DFT results

| crystal | space group | theory | ΔH_f [eV per atom] | experimental value |
|---|---|---|---|---|
| NbCoAs2 | Pnma | r²SCAN+rVV10 | -0.3 | - |
| cobalt telluride (Co2Te3) | P63/mcm | r²SCAN+rVV10 | -0.1 | - |
| NbIn5Al intermetallic | P-1 | r2SCAN | -0.1 | - |
| zinc palladium iridium sulfide (Zn2PdIrS5) | Cmcm | r²SCAN+rVV10 | -0.3 | - |
| C3HBN | P-3m1 | r²SCAN+rVV10 | -0.5 | - |
| copper(II) chloride (CuCl2) | P21/c | r²SCAN+U | -0.7 | CuCl2 (C2/m): formation enthalpy -51.63 kcal/mol |
| B6Be2O11 | P-1 | r2SCAN | -2.6 | - |
| molybdenum monosulfide (MoS) | Pm | r²SCAN+rVV10 | -0.7 | - |
| cesium cobalt iron oxide (CsCoFeO4) | Pna21 | HSE06 | -1.5 | - |
| indium aluminum nitride (InAl3N4) | R3m | r2SCAN | -1.1 | - |
| lithium iron arsenate (LiFeAsO4) | I212121 | r²SCAN+U | -1.7 | - |
| cobalt tin fluoride (CoSnF4) | P2/c | r²SCAN+U+rVV10 | -2.3 | - |